Computed values

According to DFT (LDA), HfZrVSe<sub>6</sub> in R3 (remark: doubtful: it includes the strain energy of another functional's geometry) has an energy of mixing from Zr2VSe6 and Hf2VSe6 in the R-3 structure of 0.048 meV/atom.